{"formula": "La4CSe3", "sg": "No. 13", "xc": "MS-PBEl", "computed band gap [eV]": 0.00}
{"formula": "PdIn2", "sg": "No. 225", "case": "(111) face, 18.3 Å film", "xc": "GGA-PBEsol", "computed band gap [eV]": 0.00}